crystal	system	theory	remark	segregation energy ΔE_seg from a bulk W substitutional site (negative if bound) [eV]
Ni at the Σ9 (114)[1-10] symmetric tilt grain boundary in bcc W	substituting on the most open W site, one solute atom per 0.85 nm²	r2SCAN	this method missed its lab check	-0.25